Simulation summary

compound  space group  functional  remark  formation energy from the elements [eV per atom]
TiHf2N3  I4/mmm, #139  HSE06  -  -1.8
Al3Ga2In2As7  R3m, #160  r2SCAN  -  -0.5
ZnCsSb  P-6m2, #187  PBEsol  -  -0.4
Al2Ga2BAs5  R3m, #160  PBEsol  -  -0.2
Zn5STe4  I-4, #82  PET-MAD-S 1.6 (machine-learned potential)  -  -0.7
SnInAu  P63mc, #186  mBEEF  doubtful: it includes the strain energy of another functional's geometry  -0.2
Sn3InLa6  Pmm2, #25  r2SCAN  doubtful: it relaxed to a cell whose proportions differ from the given one's by over 8%  -0.7
MgOF  C2/m  RPA@r²SCAN  -  -2.8